r²SCAN+rVV10//rev-vdW-DF2 predicts that NH2* on PhEt-covered Ru(0001) (1.3 PhEt nm⁻²) (1.59 nm² cell, PhEt: ethylbenzene) (remark: the same calculation in rev-vdW-DF2 missed its lab check on clean surfaces) has a formation energy referenced to gas-phase NH3 and H2 of -0.62 eV.